According to HSE06 hybrid DFT, BaSrAl2Nb2O10 (space group C2) has a SrAlNbO5–BaAlNbO5 mixing energy (C2/c endmembers as reference) of -0.533 meV atom⁻¹.